Computed values

* BGaH$_{3}$KO$_{10}$P$_{2}$ in C2/c, monoclinic: DFT-r2SCAN elastic stiffness constant C$_{46}$ -4.3 GPa